DFT results

| Crystal | Symmetry | System | Theory | Remark | Result |
|---|---|---|---|---|---|
| tetragonal TaFePtPd | I-4m2 | (001)-plane biaxial strain: +2% | HSEsol | - | volume 14.8 Å³/atom |
| tetragonal Ti₂Co | I4/mmm | - | PBEsol | without LO-TO splitting | top optical phonon 334 cm-1 |
| trigonal BaGa₂H₂ | P-3m1 | - | LDA (VWN) | - | density of states within about 0.2 eV of the Fermi level 0.052 states/eV per atom |
| CdAt2 | I-42d | - | PBEsol | - | volume 42.9 Å³/atom |